Computed values

amorphous form of InGaZnO4, O atom (bonded to 1 In, 1 Ga and 1 Zn; to 1 In, 1 Ga and 2 Zn without the defect; 3.82 Å from the defect) at interstitial H (charge +1; as a hydroxyl; nearest metals Zn at 2.3 Å, Zn at 2.5 Å, In at 2.5 Å, In at 2.6 Å and In at 2.8 Å) by DFT (r2SCAN) (remark: such values missed their lab check; a learned potential made the glass) => C_Q (e²qQ/h) of ¹⁷O 4.58 MHz, quadrupole asymmetry parameter η 0.72